## Pd3Pt2Au (space group P4/mmm)
r2SCAN results
mean Bader charge on palladium atoms: 0.12 e
mean Bader charge on platinum atoms: -0.13 e
mean Bader charge on gold atoms: -0.09 e